First-principles data

| compound | system | method | remark | result |
|---|---|---|---|---|
| amorphous SiO2 | reaction Si-O + H2O → Si-OH + H-O of one molecule with one Si-O bond, at one 1.65 Å bond picked for a low product, with the attacked Si bonded to 4 O, and the leaving O to 2 Si at an angle of 157° to the bond | rev-vdW-DF2 on r2SCAN+rVV10 geometries | the same calculation in r2SCAN+rVV10 missed its lab check on reaction energies; a learned potential made the glass | product-state energy with the free molecule plus empty glass as the zero of energy (negative = more stable) -0.68 eV |
| CH3CHC(O)CHCCHCHCH* dissociation to CH3CHC(O)CHCCHCHC* + H* at the (0001) surface of ruthenium | - | optB88-vdW//rev-vdW-DF2 | not checked against measurements | energy of reaction with all species adsorbed separately -0.29 eV |
| surface reaction NH3* + Br* ⟶ NH2* + HBr* on the Mo(321) slab | - | rev-vdW-DF2 | not checked against measurements | energy of reaction with all species adsorbed separately 1.42 eV |